DFT results

An ordered monolayer of the thiol C11H24OS (R-SH → RS* + H*, R = 11-hydroxyundecyl, H* on a surface anion) on clean monoclinic HfO<sub>2</sub>(-111) (molecular coverage 2.29 nm⁻², 1 per periodic cell) was studied in BEEF-vdW on rev-vdW-DF2 geometries (remark: not checked against measurements), where its SAM formation energy per molecule vs the unfunctionalized surface and gas-phase precursor (negative if exothermic) equals -1.82 eV.

Within BEEF-vdW on rev-vdW-DF2 geometries, an ordered monolayer of the thiol C8H18S (R-SH → RS* + ½ H2, R = octyl) on (0001) face of bare cobalt (molecular coverage 4.76 nm⁻², 1 per periodic cell) (remark: not checked against measurements) is found to have a SAM formation energy per molecule vs the unfunctionalized surface and gas-phase precursor (negative if exothermic) of -1.65 eV and a work function of the bare surface of 5.14 eV.

Within optB88-vdW on rev-vdW-DF2 geometries, an ordered monolayer of the sulfonic acid C18H38O3S (R-SO3H → RSO3* + ½ H2, R = octadecyl) on (111) face of bare copper (molecular coverage 3.64 nm⁻², 1 per periodic cell) (remark: not checked against measurements) is found to have a SAM formation energy per molecule vs the unfunctionalized surface and gas-phase precursor (negative if exothermic) of -3.10 eV.

An ordered monolayer of the thiol C18H38S (R-SH → RS* + H*, R = octadecyl, H* on a surface anion) on bare rutile TiO2(110) (3.49 molecules per nm², 2 per cell) was studied in BEEF-vdW on rev-vdW-DF2 geometries (remark: not checked against measurements; sensitive to the slab's thickness; protons moved, so the layer isn't quite the equation's product), where its SAM formation energy per molecule vs the unfunctionalized surface and gas-phase precursor (negative if exothermic) equals -1.50 eV.

An ordered monolayer of the alcohol C8H18O (R-OH → RO* + ½ H2, R = octyl) on (110) face of bare tungsten (molecular coverage 4.04 nm⁻², 2 per periodic cell) was studied in optB88-vdW on rev-vdW-DF2 geometries (remark: not checked against measurements), where its SAM formation energy per molecule vs the unfunctionalized surface and gas-phase precursor (negative if exothermic) equals -2.43 eV.

Within BEEF-vdW on rev-vdW-DF2 geometries, an ordered monolayer of the carboxylic acid C13H23F3O2 (R-COOH → RCOO* + ½ H2, R = 12,12,12-trifluorododecyl) on bare Mo(110) (4.09 molecules per nm², 2 per cell) (remark: not checked against measurements; a carboxylate has bent over, and binds through its carbon too) is found to have a SAM formation energy per molecule vs the unfunctionalized surface and gas-phase precursor (negative if exothermic) of -2.54 eV.

An ordered monolayer of the carboxylic acid C12H24O2 (R-COOH → RCOO* + ½ H2, R = undecyl) on (0001) face of bare ruthenium (molecular coverage 5.29 nm⁻², 1 per periodic cell) was studied in BEEF-vdW on rev-vdW-DF2 geometries (remark: not checked against measurements), where its SAM formation energy per molecule vs the unfunctionalized surface and gas-phase precursor (negative if exothermic) equals -1.70 eV and its work function of the bare surface equals 5.23 eV.

Within optB88-vdW on rev-vdW-DF2 geometries, an ordered monolayer of the alcohol C12H26O (R-OH → RO* + H*, R = dodecyl, H* on a surface anion) on Al<sub>2</sub>O<sub>3</sub>(0001) (α phase, clean surface) (molecular coverage 3.41 nm⁻², 2 per periodic cell) (remark: not checked against measurements) is found to have a SAM formation energy per molecule vs the unfunctionalized surface and gas-phase precursor (negative if exothermic) of -3.10 eV.

An ordered monolayer of the silanetriol C6H7F9O3Si (O-H* + R-Si(OH)3 → O-Si(OH)2R* + H2O, R = 1H,1H,2H,2H-perfluorohexyl) on hydroxylated α-cristobalite SiO<sub>2</sub>(101) with 4.9 OH/nm² as single silanols (molecular coverage 2.45 nm⁻², 1 per periodic cell) was studied in optB88-vdW on rev-vdW-DF2 geometries (remark: not checked against measurements; the silanes aren't cross-linked), where its SAM formation energy per molecule vs the unfunctionalized surface and gas-phase precursor (negative if exothermic) equals -1.51 eV.

An ordered monolayer of the phosphonic acid C2H7O3P (R-PO(OH)2 → RPO3H* + H*, R = ethyl, H* on a surface anion) on bare Cu2O(111) (4.84 molecules per nm², 3 per cell) was studied in rev-vdW-DF2 (remark: not checked against measurements; a non-stoichiometric surface may be more stable; not every molecule is bonded to the surface; protons moved, so the layer isn't quite the equation's product; includes a rearrangement of the surface), where its SAM formation energy per molecule vs the unfunctionalized surface and gas-phase precursor (negative if exothermic) equals -2.07 eV and its monolayer formation energy per unit area from the uncoated surface and the gas (negative if favourable) equals -10.0 eV/nm².

Within BEEF-vdW on rev-vdW-DF2 geometries, an ordered monolayer of the phosphonic acid C18H39O3P (R-PO(OH)2 → RPO3* + H2, R = octadecyl) on clean (100) facet of TiN (molecular coverage 4.48 nm⁻², 2 per periodic cell) (remark: not checked against measurements; includes a rearrangement of the surface) is found to have a SAM formation energy per molecule vs the unfunctionalized surface and gas-phase precursor (negative if exothermic) of -3.43 eV.

An ordered monolayer of the thiol C18H38S (R-SH → RS* + H*, R = octadecyl, H* on a surface anion) on clean (10-10) facet of AlN (molecular coverage 3.24 nm⁻², 1 per periodic cell) was studied in BEEF-vdW on rev-vdW-DF2 geometries (remark: not checked against measurements), where its SAM formation energy per molecule vs the unfunctionalized surface and gas-phase precursor (negative if exothermic) equals -4.08 eV.

Within optB88-vdW on rev-vdW-DF2 geometries, an ordered monolayer of the thiol C6H6S (R-SH → RS* + ½ H2, R = phenyl) on (111) face of bare silver (molecular coverage 4.63 nm⁻², 2 per periodic cell) (remark: not checked against measurements; without the metal adatoms that real thiolates bind) is found to have a SAM formation energy per molecule vs the unfunctionalized surface and gas-phase precursor (negative if exothermic) of -1.13 eV.

An ordered monolayer of the alkene C4H8 (Si-H* + R-CH=CH2 → Si-CH2CH2R*, R = ethyl) on Si(111), with one H on each top Si atom (3.13 molecules per nm², 2 per cell) was studied in r²SCAN+rVV10 on rev-vdW-DF2 geometries (remark: not checked against measurements), where its SAM formation energy per molecule vs the unfunctionalized surface and gas-phase precursor (negative if exothermic) equals -1.59 eV.